Crystal; Symmetry; System; Method; Remark; Result
Hf2Zr2VSe10; C2/m; -; r²SCAN+D3(BJ); -; cell volume per atom 24.2 Å³/atom
TiPt₃S₃Se₅; Cm; V_Se (q = 0) (site 5 of 5), 24 atoms per supercell, pure elements as reference; optB86b-vdW; doubtful: it includes the strain energy of another functional's geometry; formation energy E_f 1.71 eV
Nb2Mo8CuPtAl4; Cm; -; r²SCAN+D3(BJ); -; cell volume per atom 15.1 Å³/atom
HfFe₄Ge₆; I-42m; (001) face, t_film = 13.0 Å; LDA; doubtful: it includes the strain energy of another functional's geometry; E_surf 2.29 J/m²
Cs3Ag3As2; R-3m; -; PET-OMat-S+D3(BJ) (machine-learned potential); -; "Voigt–Reuss–Hill shear modulus 4.77 GPa; E_VRH 13.21 GPa; elastic stiffness c11 28.03 GPa; elastic stiffness c12 9.69 GPa; elastic stiffness c13 16.35 GPa; elastic stiffness c33 34.92 GPa"
Y8FeSb3Te2Se2; C2/m; -; r²SCAN; -; calculated energy gap 0.00 eV
Y₆Al₂O; Fm-3m; (111) face, t_film = 21.8 Å; r²SCAN; -; DOS within ~0.2 eV of E_F 0.995 states/eV per atom
CoHfF₆; Fm-3m; Cr_Co, 1/4 substitution; PBEsol+DMFT; -; "max. long-lived d moment (PM state) 3.888 Bohr magnetons; highest instantaneous on-site magnetic moment of the d electrons 3.922 Bohr magnetons"